Calculated properties

Mn₂Ge (P6₃/mmc) (+1.5% shear, axes [0001] and [11-20]) was studied in DFT (r2SCAN) (remark: without LO-TO splitting), where its highest-frequency Γ mode without LO–TO splitting equals 278 cm⁻¹.
Within rVV10, PdSiS₃ (C2/m) (remark: without LO-TO splitting) is found to have a highest-frequency Γ mode without LO–TO splitting of 534 cm⁻¹.